First-principles data

- a-InGaZnO₄ cooled at a rate of 270 × 10¹² K/s, Ga atom (bonded to 4 O; 3.15 Å from the defect) at interstitial H (charge -1; as H on metal; nearest metals Zn at 1.6 Å, Zn at 2.0 Å, In at 2.7 Å, Ga at 2.8 Å and Zn at 3.1 Å): HSE06 on r2SCAN geometries (remark: such values missed their lab check; a learned potential made the glass; usually not the lowest form at this charge; includes a lasting rearrangement of the glass) C_Q (e²qQ/h) of ⁷¹Ga -21.3 MHz